DFT results

LDA run on GeSi2O6 (space group C222), -2.25% biaxial strain in the (001) plane finished: energy relative to the unstrained cell = 4.804 meV/atom, mean in-plane stress, positive in tension = -2.401 GPa
PBE run on Mg6CdZnO8 (magnesium cadmium zinc oxide) (space group P4/mmm, tetragonal), (001) in-plane biaxial strain of +0.75% finished: energy relative to the unstrained cell = 0.840 meV/atom, mean in-plane stress, positive in tension = 1.873 GPa